Simulation summary

Task: estimate the DFT-r2SCAN result for Ag1 Au1 Hf1 Zr1 in P4mm.
Answer: avg. Im ε_inter for λ from 800 to 2500 nm 16

Q: What does DFT-r2SCAN give for Sb3 Si3 Ti10 in P-62m?
A: The avg. Im ε_inter for λ from 800 to 2500 nm is 36.

Task: estimate the DFT-r2SCAN result for Al2 Cu3 Zr1 in P6/mmm.
Answer: avg. Im ε_inter for λ from 800 to 2500 nm 36

Q: What does DFT-r2SCAN give for Au1 Ga3 Sn4 Sr2 in P-4m2?
A: The avg. Im ε_inter for λ from 800 to 2500 nm is 23.

Q: What does DFT-r2SCAN give for ZrRu2Si2 in I4/mmm?
A: The avg. Im ε_inter for λ from 800 to 2500 nm is 23.

Q: What does DFT-r2SCAN give for As2 Bi1 Hf4 Sb1 in P-6m2?
A: The avg. Im ε_inter for λ from 800 to 2500 nm is 35.

Task: estimate the DFT-r2SCAN result for C1 Ge2 Ru2 Sr2 in C2/m.
Answer: avg. Im ε_inter for λ from 800 to 2500 nm 16

Task: estimate the DFT-r2SCAN result for Ge1 Ru4 V3 in R-3m.
Answer: avg. Im ε_inter for λ from 800 to 2500 nm 34

Q: What does r2SCAN+U+rVV10 give for Br1 Cl2 Cr1 Tl1 in P4/mmm?
A: The avg. Im ε_inter for λ from 800 to 2500 nm is 3.4.

Q: What does DFT-r2SCAN give for Au1 In1 Pd3 in Cmcm?
A: The avg. Im ε_inter for λ from 800 to 2500 nm is 28.

Q: What does DFT-r2SCAN give for Ti2AlB2 in Cmmm?
A: The avg. Im ε_inter for λ from 800 to 2500 nm is 28.

Q: What does DFT-r2SCAN give for P1 Ti1 in P6_3/mmc?
A: The avg. Im ε_inter for λ from 800 to 2500 nm is 26.

Task: estimate the DFT-r2SCAN result for Hf2 N4 Sc3 in C2/m.
Answer: avg. Im ε_inter for λ from 800 to 2500 nm 23

Task: estimate the DFT-r2SCAN result for Zr4GeC2Bi in P-6m2.
Answer: avg. Im ε_inter for λ from 800 to 2500 nm 30

Task: estimate the DFT-r2SCAN result for Ba3 Pd2 Sn3 in Cmcm.
Answer: avg. Im ε_inter for λ from 800 to 2500 nm 21

Task: estimate the r2SCAN+rVV10 result for La3Pd2Sb4 in C2/m.
Answer: avg. Im ε_inter for λ from 800 to 2500 nm 27

Q: What does r2SCAN+rVV10 give for Pd2 Sb4 Sr3 in C2/m?
A: The avg. Im ε_inter for λ from 800 to 2500 nm is 7.4.

Q: What does DFT-r2SCAN give for LiLaPdGe2 in I-4m2?
A: The avg. Im ε_inter for λ from 800 to 2500 nm is 20.

Task: estimate the DFT-r2SCAN result for As1 In2 Ni8 in P4/mmm.
Answer: avg. Im ε_inter for λ from 800 to 2500 nm 61

Q: What does DFT-r2SCAN give for P1 Rh4 Si3 in Pm?
A: The avg. Im ε_inter for λ from 800 to 2500 nm is 6.3.

Task: estimate the DFT-r2SCAN result for Ge1 La2 Ni2 P1 in P-6m2.
Answer: avg. Im ε_inter for λ from 800 to 2500 nm 29

Task: estimate the DFT-r2SCAN result for La2 Pt1 Sn2 in C2/m.
Answer: avg. Im ε_inter for λ from 800 to 2500 nm 24

Task: estimate the DFT-r2SCAN result for C1 In1 Mg1 Sc2 in P4/mmm.
Answer: avg. Im ε_inter for λ from 800 to 2500 nm 18

Q: What does DFT-r2SCAN give for In1 Ru2 Y2 in P4/mbm?
A: The avg. Im ε_inter for λ from 800 to 2500 nm is 34.